{"formula": "zinc-blende cadmium selenide", "sg": "F-43m, #216", "case": "+2% biaxial strain in the (110) plane, other dimensions held", "xc": "PBE0", "calculated band gap [eV]": 1.73, "lab value": "unstrained CdSe (sphalerite, F-43m): band gap = 1.7 eV (300 K, direct)"}
{"formula": "Ba2NiPdO6", "sg": "P-3m1", "xc": "HSE", "calculated band gap [eV]": 3.03}
{"formula": "BaMgC2N4", "sg": "P2/m, #10", "xc": "HSE", "calculated band gap [eV]": 3.87}
{"formula": "Nb2V3Fe", "sg": "R-3m, #166", "case": "+1.5% biaxial strain in the (0001) plane", "xc": "DFT-LDA", "calculated band gap [eV]": 0.00}
{"formula": "TaNb2HfN4", "sg": "Pmm2", "xc": "HSEsol+SOC", "calculated band gap [eV]": 0.00}
{"formula": "2H-tungsten diselenide", "case": "+1.8% shear strain between [11-20] and [0001]", "xc": "r²SCAN+D3(BJ)", "calculated band gap [eV]": 1.11, "lab value": "unstrained WSe2 (2H, P63/mmc): band gap = 1.2 eV (bulk, indirect)"}
{"formula": "GaB2NP2", "sg": "P3m1", "xc": "HSE", "calculated band gap [eV]": 2.02}
{"formula": "Hf2GaZn3", "sg": "R-3m, #166", "xc": "r²SCAN", "calculated band gap [eV]": 0.00}
{"formula": "Y3Sc2InN6", "sg": "C2/m", "case": "+2.4% uniaxial strain along [010]", "xc": "TPSSh", "calculated band gap [eV]": 1.33}
{"formula": "BaAgSi2P3", "sg": "P21/m", "xc": "HSE", "calculated band gap [eV]": 1.54}
{"formula": "h-BN-type zinc(II) oxide", "xc": "HSE12s", "calculated band gap [eV]": 3.09, "lab value": "ZnO (phase not stated): band gap = 3.2 eV (probably optical gap)"}
{"formula": "beta-beryllia", "xc": "HSE", "calculated band gap [eV]": 9.05, "lab value": "BeO (P63mc): band gap = 10.6 eV"}